Computed values

crystal	symmetry	case	theory	electron affinity χ [eV]
Al2 F2 Ge1 O4	Pnma	(100) facet, terminated by half a layer of O$_{2}$F$_{4}$ over 2 Al, from the bulk band edges	r2SCAN	5.15
β-GaAlO$_{3}$	-	(20$\bar{1}$) facet, terminated by half a layer of Al over 2 O, from the bulk band edges	r2SCAN	3.68
Cu1 In1 S4 Si1	I$\bar{4}$	(112) facet, terminated by S over CuInSi, from the bulk band edges	HSE06	3.95
CdZnGe2As4	I-4	(001) surface, ending in half a plane of As over CdGe, from the bulk band edges	r2SCAN	4.76
O6 Sc3 Y1	Ia$\bar{3}$	(201) facet, terminated by O (out of 4 O) over Sc, ScO, O, 3 O (out of 4 O) and Y$_{2}$Sc$_{2}$, from the bulk band edges	r2SCAN	2.22
Ba1 Bi6 O20 P4	P$\bar{1}$	(001) facet, terminated by Bi over O, from the bulk band edges	r2SCAN	2.05
Au1 Ba1 Sb1 Te3	P2$_{1}$/m	(11$\bar{1}$) facet, terminated by Te over Ba, from the bulk band edges	HSE06	3.39
rhombohedral tetraboron carbide	-	(10$\bar{1}$1) facet, terminated by half a layer of B over B and 2 B, from the bulk band edges	r2SCAN	4.26